DFT results

crystal  system  method  remark  log10 of the reaction probability per collision from the gas (300 °C, if the layer doesn't block it)
reaction Ru(C6H6)(chd)* → Ru(C6H6)* + chd* on Ru(0001) precovered with 3.8 NH per nm²  1.59 nm² cell, chd: 1,3-cyclohexadiene  harmonic transition-state theory on RPBE//rev-vdW-DF2  only an estimate, as no saddle converged; may be too fast, as any rise to the separated fragments isn't counted  -56.2